Simulation summary

Formula	Functional	Remark	Result
AlClF(ads) → AlF(ads) + Cl(ads) on CoAl(110) with mixed Al/Co termination	harmonic transition-state theory on RPBE//rev-vdW-DF2	-	lg(k_fwd/s⁻¹) at 200 °C 9.8; lg(k_fwd/s⁻¹) at 300 °C 10.3; lg(k_fwd/s⁻¹) at 400 °C 10.6; log₁₀(k_−1/s⁻¹), reverse step, per site with θ = 1 for each reacting adsorbate, T = 300 °C 9.1
Al(CH3)3* + ScI3* → Al(CH3)3I* + ScI2* on Al3Sc(111) (Al/Sc termination)	harmonic transition-state theory on optB88-vdW//rev-vdW-DF2	the same calculation in rev-vdW-DF2 missed its lab check on barriers; the saddle is only one stage's, and another may be higher; DFT didn't follow the whole path	log10 of the forward reaction rate per site in s⁻¹ at unit coverages and 200 °C 3.0; log10 of the forward reaction rate per site in s⁻¹ at unit coverages and 300 °C 5.0; log10 of the forward reaction rate per site in s⁻¹ at unit coverages and 400 °C 6.3
elementary step Rh(CH3)(PF3)2* + * → Rh(PF3)2* + CH3* on Rh(111)	harmonic transition-state theory on RPBE//rev-vdW-DF2	DFT didn't follow the whole path	lg(k_fwd/s⁻¹) at 200 °C 9.4; lg(k_fwd/s⁻¹) at 300 °C 9.9; lg(k_fwd/s⁻¹) at 400 °C 10.3; log₁₀(k_−1/s⁻¹), reverse step, per site with θ = 1 for each reacting adsorbate, T = 300 °C 8.9
reaction N2* → 2 N* on Si-terminated C54-TiSi2(111)	harmonic transition-state theory on rev-vdW-DF2	this method missed its lab check on barriers	lg(k_fwd/s⁻¹) at 200 °C 4.1; lg(k_fwd/s⁻¹) at 300 °C 5.4; lg(k_fwd/s⁻¹) at 400 °C 6.3; log₁₀(k_−1/s⁻¹), reverse step, per site with θ = 1 for each reacting adsorbate, T = 300 °C -12.2; common logarithm of the reaction probability per molecule striking the surface from the gas at 300 °C -7.4